Compound  Symmetry  Case  Method  Remark  Result
triclinic H2CuSeO5  P-1, triclinic  neutral O vacancy (V_O) (site 5 of 5), 36-site supercell  TASK  -  total magnetic moment per cell 3.997 μB; maximum site-projected spin moment 0.735 μB
triclinic Sr4Hf3TiO12  P-1, triclinic  neutral Sr vacancy (V_Sr) (8-fold site), 40-site supercell  AM05  doubtful: the moment doesn't fit the electron count, so bands are partly filled on this k-mesh  total magnetic moment per cell 0.664 μB; maximum site-projected spin moment 0.130 μB
Cd4Zn3Se2Te5  R3m  neutral Cd vacancy (next to 4 Te), 42-atom cell  r2SCAN+rVV10  doubtful  total magnetic moment per cell 0.222 μB; maximum site-projected spin moment 0.047 μB
KC2N2I  C2/m  neutral N vacancy, 24-atom cell  r2SCAN+D3(BJ)-ATM  -  total magnetic moment per cell 1 μB; maximum site-projected spin moment 0.606 μB
tetragonal Ti3IrCo2  P4/mmm, tetragonal  neutral interstitial C atom (C_i), 24-site supercell  DFT (PBEsol)  doubtful  total magnetic moment per cell 3.997 μB
NaCeSe2  R-3m  neutral Na vacancy, 28-atom cell  DFT (r2SCAN)  -  total magnetic moment per cell 6.001 μB; maximum site-projected spin moment 0.903 μB
orthorhombic ZnSiO3  Ibam, orthorhombic  substitutional Mo impurity at the Si site (Mo_Si), on 1 of 8 sublattice sites  DFT (r2SCAN)  -  total magnetic moment per cell 2 μB
hexagonal ordered GaSe0.25S0.75  P-6m2, hexagonal  substitutional Ge impurity at the Ga site (Ge_Ga) (site 4 of 4), on 1 of 24 sublattice sites  DD-RSH-CAM  doubtful  total magnetic moment per cell 1 μB